{"formula": "amorphous InGaZnO4 (cooled at 270 K/ps)", "case": "O atom (bonded to 2 In and 2 Ga at 1.90 to 2.30 Å), defect-free, quenched sample 7", "xc": "HSE06 on r²SCAN geometries", "remark": "such values missed their lab check; a learned potential made the glass", "quadrupole coupling C_Q of ¹⁷O [MHz]": 1.40}
{"formula": "amorphous In2O3", "case": "O atom (bonded to 4 In; 3.09 Å from the defect) at interstitial H (charge -1; as H on metal; nearest metals In at 1.9 Å, In at 2.0 Å, In at 2.8 Å, In at 2.8 Å and In at 3.3 Å)", "xc": "HSE06 on r²SCAN geometries", "remark": "such values missed their lab check; a learned potential made the glass; usually not the lowest form at this charge", "quadrupole coupling C_Q of ¹⁷O [MHz]": 1.25}
{"formula": "amorphous indium gallium zinc oxide with an atomic ratio of In:Ga:Zn = 2:1:2", "case": "O atom (bonded to 2 In and 1 Zn; to 2 In and 2 Zn without the defect; 3.62 Å from the defect) at an O vacancy holding two H (charge +2; as one H on metal and a hydroxyl; the missing O was bonded to 1 In, 1 Ga and 2 Zn; nearest metals Zn at 1.8 Å, Zn at 2.0 Å, Ga at 2.2 Å, In at 2.9 Å and Zn at 3.3 Å)", "xc": "HSE06 on r²SCAN geometries", "remark": "such values missed their lab check; a learned potential made the glass", "quadrupole coupling C_Q of ¹⁷O [MHz]": 4.89}